r2SCAN meta-GGA gives La2NCl (space group R-3m) a net magnetic moment of 0.00 μB/atom.
r2SCAN meta-GGA gives GaLiKCsF6 (space group F-43m, cubic) a net magnetic moment of 0.00 μB/atom.
r2SCAN meta-GGA predicts that Sn2Mg2La (space group I4/mmm, tetragonal) has a net magnetic moment of 0.00 μB/atom.
r2SCAN meta-GGA gives GaV3Ta2 (space group R-3m, rhombohedral) a net magnetic moment of 0.00 μB/atom.
r2SCAN meta-GGA predicts that Ga2PdLu (space group Cmcm, orthorhombic) has a net magnetic moment of 0.00 μB/atom.
DFT (PBE) gives FeZrSi (space group Pnma, orthorhombic) a net magnetic moment of 0.00 μB/atom.
DFT (PBEsol) gives Os2LuSi2 (space group I4/mmm, tetragonal) a net magnetic moment of 0.00 μB/atom.
r2SCAN meta-GGA predicts that LiTlCaO3 (space group C2/m) has a net magnetic moment of 0.00 μB/atom.
DFT (PBEsol) gives WInO3 (space group Pm-3m, cubic) a net magnetic moment of 0.00 μB/atom.
r2SCAN meta-GGA gives SrMgSnS4 (space group I-4) a net magnetic moment of 0.00 μB/atom.
r2SCAN meta-GGA gives Zn2LaAs2 (space group P-3m1, trigonal) a net magnetic moment of 0.00 μB/atom.
PBE0 predicts that NaOCN (sodium cyanate) (space group R3m, rhombohedral) has a net magnetic moment of 0.00 μB/atom.
r2SCAN meta-GGA gives Co2SrGe2O7 (space group Cmcm, orthorhombic) a net magnetic moment of 0.00 μB/atom.
r2SCAN meta-GGA gives ReNaN2 (space group P6_3/mmc, hexagonal) a net magnetic moment of 0.00 μB/atom.
r2SCAN meta-GGA predicts that HgTm (space group Pm-3m, cubic) (remark: 4f moments left out) has a net magnetic moment of 0.00 μB/atom.
r2SCAN meta-GGA predicts that Ru2TbCP (space group Cmcm, orthorhombic) (remark: 4f moments left out) has a net magnetic moment of 0.00 μB/atom.
r2SCAN+rVV10 gives PtPdSeBr2 (space group Cm, monoclinic) a net magnetic moment of 0.00 μB/atom.
r2SCAN+rVV10 gives HgZnVO5H (space group Pnma, orthorhombic) a net magnetic moment of 0.00 μB/atom.
r2SCAN meta-GGA gives BiInPt2 (space group P-6m2, hexagonal) a net magnetic moment of 0.00 μB/atom.
r2SCAN meta-GGA gives ZrCdTeO6 (space group P312, trigonal) a net magnetic moment of 0.00 μB/atom.
r2SCAN meta-GGA predicts that HgHf3B4 (space group Pmmm, orthorhombic) has a net magnetic moment of 0.00 μB/atom.
r2SCAN+rVV10 predicts that Cs2S2O8 (cesium peroxydisulfate) (space group C2/m, monoclinic) has a net magnetic moment of 0.00 μB/atom.
r2SCAN meta-GGA gives SnCa2Sr3S6 (space group Cmcm, orthorhombic) a net magnetic moment of 0.00 μB/atom.
r2SCAN meta-GGA gives Al7Pd3 (space group Im-3m, cubic) a net magnetic moment of 0.00 μB/atom.
r2SCAN meta-GGA predicts that Ga2In2Ba (space group I4/mmm, tetragonal) has a net magnetic moment of 0.00 μB/atom.
r2SCAN meta-GGA predicts that BaI4 (space group P2_1, monoclinic) has a net magnetic moment of 0.00 μB/atom.
r2SCAN meta-GGA gives NiTa3H (space group P4_2/mmc, tetragonal) a net magnetic moment of 0.00 μB/atom.
r2SCAN meta-GGA gives SrPtGa (space group Pnma) a net magnetic moment of 0.00 μB/atom.
r2SCAN meta-GGA predicts that yavapaiite-type BaTiP2O8 has a net magnetic moment of 0.00 μB/atom.
DFT (PBEsol) gives Pd3NaSi2 (space group Imma, orthorhombic) a net magnetic moment of 0.00 μB/atom.
r2SCAN+rVV10 gives IrNaK2F6 (space group Fm-3m, cubic) a net magnetic moment of 0.00 μB/atom.
HSE06 hybrid DFT gives Hg2SO4 (dimercury sulfate) (space group C2, monoclinic) a net magnetic moment of 0.00 μB/atom.